Computed values

InGaZnO4 (amorphous, low density, 4.75 g/cm³), hydroxyl's O at interstitial H (charge +1) by r2SCAN with half a core hole (remark: such values missed their lab check; a learned potential made the glass; some sites include a lasting rearrangement of the glass) -> 1σ width of the distribution of O K-edge absorption centroid shifts over 16 sites 0.27 eV, shift of the centroid of the O K-edge absorption (relative to the same atom without the defect, mean over the 3 sites where it's bonded to 2 In) 1.57 eV, average shift in the center of gravity of the O K-edge absorption relative to the same atom without the defect (3 sites with 2 In and 1 Zn nearest neighbors) 1.31 eV, average shift in the center of gravity of the O K-edge absorption relative to the same atom without the defect (6 sites with 1 In and 2 Zn nearest neighbors) 1.30 eV
dried amorphous SiO2, with strained, exposed Si and 1.4 free OH per nm², C atom (in C5H7O2; bonded to 3 H and C; C-C 1.49 Å) of reacted acetylacetone (enol) (split into C5H7O2 (on Si) and H (on O)), coverage 0.69 per nm² by r2SCAN on r2SCAN+rVV10 geometries (remark: one small patch, and a learned potential made the glass; the surface is metastable, as it has a lower form; other products may be lower) -> ground-state QTAIM charge of C 0.04 e, Bader charge on C in the core-hole state, including the charge of the hole -1.14 e, increase in the adsorbate's Bader electron population with the core hole (an overestimate of the charge transfer) 0.09